DFT results

Crystal & Space group & System & Functional & CBM depth below vacuum [eV] \\
\hline
elpasolite-type InAgCs2F6 & - & (110) surface, 12.7 Å slab & GGA-PBEsol & 3.91 \\
BSbO4 & I-4 & (100) surface, 4.8 Å slab & HSE06@PBE & 2.12 \\
GeSc2Te4 & I-4m2 & (100) surface, 8.9 Å slab & HSE & 3.89 \\
zirconia & - & (100) thin film, approximately 9 Å thick & BLYP & 2.06 \\